DFT results

formula	space group	case	method	remark	result
Zr₃MoC₂N₂	Cm, No. 8	-	SevenNet-l3i5 (machine-learned potential)	-	volume 12.2 Å³ per atom
TiCoGe	P31m, No. 157	Mo at the Ge position (next to 3 Co and 6 Ti), 1 of 9 replaced	r2SCAN meta-GGA	-	density of states within about 0.4 eV of the Fermi level 0.720 states/eV per atom; spin polarisation near the Fermi level 0.55 %
iron diantimonide (001)	Pnnm, No. 58	slab thickness = 7.8 Å	DFT (PBEsol)	doubtful	mean distance to the nearest neighbour 2.463 Å; distance between the film's outermost nuclei 6.177 Å; shortest distance between two atoms 2.430 Å
SmRh₂B₂C	I4/mmm, No. 139	-	DFT (PBEsol)	-	volume 12.3 Å³ per atom
Au₂AgSn	P4/mmm, No. 123	neutral Au-on-Ag antisite, vs. pure elements, 32 atoms/cell	HSE06 hybrid DFT	doubtful: it includes the strain energy of another functional's geometry	defect formation energy 0.04 eV
SnGe11	R3	-	HSE03	-	density of states within about 0.4 eV of the Fermi level 0.024 states/eV per atom
Ti₅Nb₃CN₇	Cm, No. 8	Zr at the Ti position (site 3 of 4), 1 of 10 replaced	optB88-vdW	doubtful: it includes the strain energy of another functional's geometry	substitution energy 0.13 eV
Zr₆PdTe₂ (101̄0)	P6̄2m, No. 189	slab thickness = 13.3 Å	DFT (PBEsol)	-	work function 3.71 eV